Simulation summary

| Formula | Case | Method | Remark | Result |
|---|---|---|---|---|
| thermal ALD of Ti5Si3 on Si/Ti-terminated Ti5Si3(0001) from TiCpCl3, then SiH4, then H2 | doses: 10 Pa for 2 s then 100 Pa for 10 s then 100 Pa for 10 s, with 5 s purges | a mean-field microkinetic model on r²SCAN+rVV10//rev-vdW-DF2 (worse than guessing on published processes) | this model missed its lab check; the model has no sink for the precursor's carbon, so any that stays limits growth; no growth of Ti5Si3, with solid SiC favoured; that may be false, as this functional puts deposition too far uphill | net Si deposition per ALD cycle at 300 °C 0.0051 atoms/nm²; net Ti deposition per ALD cycle at 300 °C 0.00 atoms/nm²; net Si deposition per ALD cycle at 400 °C 0.00 atoms/nm²; net Ti deposition per ALD cycle at 400 °C 0.00 atoms/nm² |
| thermal ALD of WSi2 on Si-terminated tetragonal WSi2(112) from W(CO)6, then SiH4, then H2 | doses: 10 Pa for 2 s then 100 Pa for 10 s then 100 Pa for 10 s, with 5 s purges | a mean-field microkinetic model on optB88-vdW//rev-vdW-DF2 (worse than guessing on published processes) | this model missed its lab check; growth from the precursor alone may be false; the model has no sink for the precursor's carbon, so any that stays limits growth; saturation is unsure, as dense layers rebuild the surface; unlimited, CVD-like growth from an endless supply of gas; not yet steady | net Si deposition per ALD cycle at 400 °C 33 atoms/nm²; net W deposition per ALD cycle at 400 °C 17 atoms/nm² |
| thermal ALD of TiSi2 on Si/Ti-terminated C54-TiSi2(131) (axes a < b < c) from Ti(N(CH3)2)4, then SiH4, then H2 | doses: 10 Pa for 2 s then 100 Pa for 10 s then 100 Pa for 10 s, with 5 s purges | a mean-field microkinetic model on rev-vdW-DF2 (worse than guessing on published processes) | this model missed its lab check; the model has no sink for the precursor's carbon, so any that stays limits growth; saturation is unsure, as dense layers rebuild the surface; self-limited growth | net Si deposition per ALD cycle at 400 °C 5.8 atoms/nm²; net Ti deposition per ALD cycle at 400 °C 2.9 atoms/nm² |